Calculated properties

* B₂SbAs (space group Cm, #8): hybrid DFT (HSE06) minimum first-shell distance around As 2.033 Å, largest As–ligand distance in the first coordination shell 2.164 Å
* In₂Al₆As₆BiSb (space group Cm, #8): hybrid DFT (HSE06) minimum first-shell distance around As 2.451 Å, largest As–ligand distance in the first coordination shell 2.650 Å
* Fr₂AsOF₅ (space group I4mm, #107), at a pressure of 1.5 GPa: hybrid DFT (HSE06) (remark: doubtful: two programs disagree under PBEsol) minimum first-shell distance around As 1.652 Å
* Mo₂As₃ (space group C2/m, #12): DFT (r2SCAN) minimum first-shell distance around As 2.474 Å, largest As–ligand distance in the first coordination shell 2.600 Å